Q: What does HSE06 hybrid DFT give for O incorporated on the F sublattice (O(F)) (next to 2 Ni and 1 Zn) in SrNi2ZnF8 (space group #65) (1 in 32) (remark: doubtful: two programs disagree under PBEsol)?
A: The theoretical widest DOS gap near the Fermi level EF is 3.714 eV and the theoretical E_gap (HOMO-LUMO) is 3.714 eV.

Task: estimate the r2SCAN meta-GGA result for Hf incorporated on the Pd sublattice (Hf(Pd)) in delafossite PdCoO2 (space group #166) (1 in 7).
Answer: lattice constant a 2.832 Å, c-axis length 18.00 Å, mean dopant–neighbour distance over the 2 closest atoms 2.037 Å and atomic volume change ΔΩ/Ω0 1.862 %

Experiment gives undoped In2Ge2O7 (C2/m) a band gap of 4.43 eV.
Q: What does r2SCAN+rVV10 give for Te substituting for In in thortveitite-type In2Ge2O7 (space group C2/m) (1 in 8)?
A: The theoretical widest DOS gap near the Fermi level EF is 2.497 eV and the theoretical E_gap (HOMO-LUMO) is 0.000 eV.

Q: What does r2SCAN+SOC give for Sn substituting for In in Ca2Zn2In (space group P4/mbm) (1 in 6)?
A: The DOS within ~0.4 eV of EF is 0.549 states/eV per atom.